First-principles data

## RbKAuAs (space group Ama2)
DFT (PBEsol) results
remark: doubtful
hole mass (harmonic mean over directions): 1.629 m_e

## BaCa2S3 (space group P-3m1)
DFT (r2SCAN) results
formation energy: -2.40 eV per atom

## Rb2CuAuC4 (space group Pmmm)
PET-OMat-S (machine-learned potential) results
bulk modulus: 30 GPa

## PdSnS3 (space group C2/m)
rVV10 results
bulk modulus: 31 GPa

## In3GaN2As2 (space group Cmm2)
N12 results
volume: 19.7 Å³ per atom

## Hf2NbAlC4 (space group Pmmm)
DFT (r2SCAN) results
density: 9.389 g/cm³
mean distance to the nearest neighbour: 2.244 Å
lattice constant a: 3.216 Å
lattice constant b: 4.488 Å
lattice constant c: 6.431 Å
mean distance from the Nb site to its 6 nearest neighbours: 2.249 Å

## LiAg2Ga3O6 (space group C2/m)
DFT (PBEsol) results
density: 6.279 g/cm³
mean distance to the nearest neighbour: 1.985 Å
lattice constant a: 5.176 Å
lattice constant b: 8.970 Å
lattice constant c: 6.259 Å
β of the conventional cell: 106.1 °

## K6Au2IBr3 (space group C2)
DFT (r2SCAN) results
static dielectric constant: 5.4